## F-terminated wurtzite ZnO(101̄0) with 11.9 F/nm², ligand transfer F* + HCl → Cl* + HF, which hands Cl to a top Zn atom (originally bonded to 4 F and 1 O), lateral cell area of 1.34 nm²
ωB97M-V//r2SCAN+rVV10 results
remark: not checked against measurements; the surface is metastable, as it has a lower form
energy of the most strongly bound state found (relative to the separated reactants): -1.01 eV
reaction energy (from the most strongly bound state found to the separated products): 0.48 eV

## near-interface C dangling-bond defect (three Si neighbors) in the polar-face SiO₂/4H-SiC stack after substitution of As for the undercoordinated atom, 0.9 Å from the SiO₂/4H-SiC(0001̄) C-face interface (interface 2), on the 4H-SiC side
TASK results
remark: one site in one model; one charge is only metastable; the same calculation in HSE06 missed its lab check
transition level above valence band of 4H-SiC (+1/0): -0.07 eV

## Ge(001)-2×1 with adsorbed H on all spectator sites, those unreacted Ge-H bonds that were held in place (15 per cell) around the step GeH3* → GeH* + H2(g) (at the two atoms of one dimer (Ge-GeH3 and Ge-H)), lateral cell size 2.6 nm²
finite-field PBEsol results
remark: not checked against measurements; the product may have lower forms; each bond is taken as a local mode
summed infrared intensity of their stretches (after the step, field normal to the surface): 329 km/mol

## β-Si3N4 (space group P63/m), Mg on Si's site next to P on Si's site, charge 0, spin 1/2, about C1 symmetry, nucleus: N with 1 P at 1.69 Å and 2 Si at 1.78 Å, 2.9 Å from the atom with the most spin
HSE06 results
net p spin on the atom (in its PAW sphere): 0.031 electrons

## cubic hafnium(IV) carbide (space group Fm3̄m), F at a vacancy trap on the Hf sublattice, F at Hf vacancy, 5 Hf and 1 C neighbours, host C displaced off lattice sites, vacancy formation included, F from HF releasing H₂, elemental Hf reference
PBEsol on rescaled r2SCAN geometries results
remark: not checked against measurements
solution energy (without zero-point energy): 6.87 eV
solution energy (with zero-point energy from r2SCAN): 6.80 eV

## alpha-quartz silicon(IV) oxide (space group P3₂21), Cd_Si center, charge +2, spin 2, about C2 symmetry, nucleus: O with 2 Si at 1.59 to 1.63 Å, 2.49 Å from the atom with the most spin, mean of 2 alike
r2SCAN on HSE06 geometries results
remark: a lower, rearranged state exists; the ground state is unsure; in a test radical the isotropic part was over 25% off the all-electron value
isotropic ¹⁷O hyperfine coupling a: -3.04 MHz
axial ¹⁷O hyperfine coupling b (A∥ = a + 2b): -4.00 MHz

## reaction ZrCp2Cl2(g) + 5 SiHCl3(g) + 5 H2(g) → ZrSi2(s) + 3 SiCl4(g) + 5 C2H4(g) + 5 HCl(g)
optB88-vdW//rev-vdW-DF2 results
remark: this method missed its lab check, putting depositions too far uphill
electronic reaction energy: 5.85 eV
reaction free energy with each gas at 1 bar (200 °C): 4.61 eV
reaction free energy with each gas at 1 bar (300 °C): 4.24 eV
reaction free energy with each gas at 1 bar (400 °C): 3.90 eV

## otherwise clean Si(111)-2×2 with adatoms, band of the Ge-H stretch of GeH bonded to three Si (one mode per cell) at the reacting site before the step Cl* + H* → HCl(g) (at an adatom and the nearest rest atom (Si-Cl and Ge-H)), 1.5 nm² cell
rev-vdW-DF2 results
harmonic wavenumber: 1984 cm-1

## gas-phase silylation Ti(CH3)2Cp2 + SiH4 → Ti(SiH3)(CH3)Cp2 + CH4
ωB97M-V//ωB97X-D3(BJ) results
remark: not checked against measurements
activation enthalpy at 298 K (from separated reactants, singlet path): 120.5 kJ/mol

## cubic ordered Mg₀.₇₅Cd₀.₂₅Te (space group P4̄3m), Pdᵢ center, ordered alloy
r2SCAN+rVV10 with HSE06 band edges results
remark: a lower state may be missing
highest stable charge: 1 e
lowest stable charge: 0.00 e

## product complex (PC) for the ligand exchange SiBr₄(g) + Al(C₂H₅)₃(g) → SiBr₃CH₂CH₃(g) + Al(C₂H₅)₂Br(g), singlet state
ωB97X-D3(BJ) results
Si-Br distance (bond that the reaction breaks): 3.97 Å
Si-Br Mayer bond order (bond that the reaction breaks): 0.02
Al-C distance (bond that the reaction breaks): 4.07 Å
Al-C Mayer bond order (bond that the reaction breaks): 0.00
Si-C distance (bond that the reaction forms): 1.84 Å
Si-C Mayer bond order (bond that the reaction forms): 1.16

## reaction NiCp(NO)* → Ni(NO)* + (Cp)* on Si-terminated NiSi2(111) precovered with 2.6 N(CH3)2 per nm², simulation cell of 1.15 nm² in the surface plane
RPBE//rev-vdW-DF2 results
remark: the reactant is unbound in this method, so this means little
activation barrier from the adsorbed reactant: 0.49 eV

## Pca2₁ HfO₂ with Sr on 3.12% and Ta on 6.25% of the cation sites, zero pressure, one Hf₂₉Ta₂SrO₆₄ SQS
PBEsol results
mean static permittivity (at fixed strain): 23.2
static permittivity along the long axis a (at fixed strain): 20.8
static permittivity along b (at fixed strain): 25.9
static permittivity along the polar axis c (at fixed strain): 22.8

## an intermediate of the gas-phase protolysis Ti(N(CH3)2)2Cl2 + N2H4 → Ti(N(CH3)2)2(NH2NH)Cl + HCl, singlet, whose only reacting bonds are the old H-N and the new Ti-N
PBE0-D3(BJ)//ωB97X-D3(BJ) results
remark: not checked against measurements
enthalpy at 298 K relative to the separated reactants: -9.2 kJ/mol

## InGaZnO4 (space group P2/m), Re on Ga's site, Ga and Zn ordered in rows, charge +2, spin 1, about Cs symmetry
r2SCAN on HSE06 geometries results
net spin on all the Ga atoms: 0.01 electrons
net spin on all the In atoms: 0.02 electrons
net spin on all the O atoms: 0.57 electrons
net spin on all the Re atoms: 1.39 electrons
net spin on all the Zn atoms: 0.01 electrons

## a-SnO₂, reaction Sn-O + H2O → Sn-OH + H-O of one molecule with one Sn-O bond, TS for attack on Sn at one typical site: 2.22 Å bond, Sn with 7 O neighbors, leaving O with 3 Sn neighbors, angles to the bond 113° and 139°
r2SCAN+rVV10 results
remark: a learned potential made the glass; the attacked bond doesn't fully break
imaginary wavenumber with the rest of the glass held still: 648 cm-1
distance from the attacked Sn to the leaving O: 3.13 Å
distance from the attacked Sn to the molecule's O: 2.07 Å
distance from the molecule's O to the transferred H: 2.10 Å
distance from the leaving O to the transferred H: 0.96 Å